Computed values

1. monoclinic hafnium oxide in #14, Zr on the Hf site next to Ta on the Hf site, charge 0, spin 1/2, about C1 symmetry, nucleus: Hf with 7 O at 2.05 to 2.25 Å, 4.04 Å from the atom with the most spin: HSE06 hybrid DFT (remark: hardly checked against measurements for such a metal; the isotropic part lacks core polarization) ¹⁷⁷Hf isotropic hyperfine parameter a_iso 6.32 MHz, ¹⁷⁷Hf anisotropic hyperfine parameter b (A∥ = a + 2b) 0.54 MHz
2. a-SiO2 (4.1 F/nm²), N atom (bonded to C and N) of intact adsorbed 1,2,4-triazole, coverage 0.69 × 10¹⁴ cm⁻²: HSE06 ΔSCF on r2SCAN+rVV10 geometries (remark: its lab check passed, but had no case like this; one small patch, and a learned potential made the glass; the surface is metastable, as it has a lower form) N 1s BE (vs. E_vac of the adsorbate-free surface, one-point calibration to experiment) 406.81 eV